Simulation summary

Within r²SCAN+rVV10, the reaction N-H* + MoF6 → N-MoF5* + HF on NH-functionalized TiN(111) with all sites of the next N plane taken by NH (0.93 nm² cell) is found to have a H–F separation at the saddle point for the bond that forms of 1.09 angstrom, a Mo–N separation at the saddle point for the bond that forms of 2.34 angstrom, a dTS(N–H) of the bond cleaved in the reaction of 1.42 angstrom and a lower bound on the imaginary frequency of the transition state of 537 cm⁻¹. Within r²SCAN+rVV10, the reaction WF5* + H2 → WHF4* + HF on Cu2O(100) surface with 5.6 bridging OH per nm² (a model of copper's native oxide), on which O-H* + WF6 has given O-WF5* + HF, carrying that product (1.43 nm² cell) is found to have a H–F separation at the saddle point for the bond that forms of 1.10 angstrom, a W–H separation at the saddle point for the bond that forms of 1.84 angstrom, a H-H separation in the transition state, bond broken in the reaction of 1.06 angstrom, a dTS(W–F) of the bond cleaved in the reaction of 2.29 angstrom, a lower bound on the imaginary frequency of the transition state of 386 cm⁻¹ and a zero-point vibrational energy (ZPVE) correction to the transition-state energy vs separated reactants of 0.13 eV.